Computed values

| crystal | space group | functional | cell volume per atom [A^3/atom] |
|---|---|---|---|
| HfWS$_2$Te$_2$ | P$\bar{6}$m2 | vdW-DF2 | 26.6 |
| LaWO$_4$ | Cmmm | DFT-r2SCAN | 14.4 |
| Sn$_3$SSe$_5$ | P3m1 | rVV10 | 26.4 |
| Mg$_2$PtCu | Fm$\bar{3}$m | EAM (force field) | 17.5 |